Calculated properties

Q: What does GGA-PBEsol give for a 2H-AlN film 10 microns thick doped at 5 x 10^16 cm^-3?
A: The mixing energy relative to the binary end members is 0.0 meV atom⁻¹.

Task: estimate the GGA-PBEsol result for 10-micron-thick 4H-SiC at a doping level of 1e16/cm³.
Answer: mixing energy relative to the binary end members 0.0 meV atom⁻¹

Task: estimate the GGA-PBEsol result for a GaAs film of thickness 1 µm and doping density 3 × 10^16 cm^-3.
Answer: mixing energy relative to the binary end members 0.0 meV atom⁻¹

Task: estimate the GGA-PBEsol result for GaIn3As4 (ε = −1.5%).
Answer: mixing energy relative to the binary end members 13.2 meV atom⁻¹